We ran HSE06 on a (100)-cut slab of AgBa2 (about 12 Å thick, with Zn for the outermost Ag) and found that its density of electronic states g(E) within roughly 0.2 eV on either side of the Fermi level is 0.977 states/eV per atom. We ran HSE12 on a (100)-cut slab of MnSiSr (about 10 Å thick (on the ordered crystal's own axes), with Ba for the outermost Sr) (remark: doubtful) and found that its work function Φ is 2.50 eV. We ran SevenNet-l3i5 (machine-learned potential) on Cu2NiPd (R-3m, No. 166) and found that its softest optical mode frequency at q = 0 (negative if unstable) is 70.47 cm-1. When AgGd2Zn (110) (P4/mmm, No. 123) (5.1 Å film) is calculated with BEEF-vdW (remark: doubtful: it includes the strain energy of another functional's geometry), the surface formation energy is 0.98 J m-2. We ran HSE06 on a neutral Si vacancy (site 3 of 5) in W4MoGe5Si5 (Cm) (30-atom cell, from the pure elements) (remark: doubtful: it includes the strain energy of another functional's geometry) and found that its formation energy is 2.75 eV. When the (001) surface of Zr6N2O (Pnnm) (4.9 Å film) is calculated with r2SCAN, the density of electronic states g(E) within roughly 0.2 eV on either side of the Fermi level is 0.608 states/eV per atom. When a (100)-cut slab of Cu3Se2Tl (about 14 Å thick) is calculated with HSE06, the VBM depth below vacuum is 4.35 eV. We ran optB86b-vdW on a neutral Cu vacancy in CuRh2Zr (Fm-3m, No. 225) (32-atom cell) and found that its density of electronic states g(E) within roughly 0.4 eV on either side of the Fermi level is 0.676 states/eV per atom. We ran PBEsol on Ca2N5W2 (001) (C2/m, No. 12) (22.8 Å film) and found that its work function Φ is 3.05 eV. When a neutral H interstitial defect in CI12Zr6 (R-3, No. 148) (38-atom cell) is calculated with r2SCAN, the calculated maximum bandgap in the neighbourhood of the Fermi energy is 0.577 eV and the calculated gap between the highest occupied and lowest unoccupied levels is 0.203 eV. When a H-on-O substitution (4-fold site) in high-pressure clinoenstatite (magnesium metasilicate) (C2/c, No. 15) (1 in 24) is calculated with LDA, the total spin magnetic moment of the cell is 1 μ_B and the maximum spin magnetic moment on a single atom is 0.401 μ_B. We ran r2SCAN+D3(BJ) on a Ta-on-Mo substitution in Mo2S7Sn2Te (Cm, No. 8) (1 in 6) and found that its density of electronic states g(E) within roughly 0.4 eV on either side of the Fermi level is 0.365 states/eV per atom. When CoGaSn (F-43m, No. 216) is calculated with LDA, the density of electronic states g(E) within roughly 0.4 eV on either side of the Fermi level is 0.710 states/eV per atom. When a two-dimensional (2D) nanosheet of Hf2Se4TaTe2 (C2/m, No. 12) (1 layer) is calculated with r2SCAN (remark: doubtful: it includes the strain energy of another functional's geometry), the enthalpy of formation is -1.10 eV per atom. When CrO4ScZn (Imma, No. 74) is calculated with vdW-DF-C09, the maximum spin magnetic moment on a single atom is 2.680 μ_B. When In2SbSe (110) (P4/mmm, No. 123) (14.8 Å film) is calculated with LDA, the density of electronic states g(E) within roughly 0.2 eV on either side of the Fermi level is 0.297 states/eV per atom.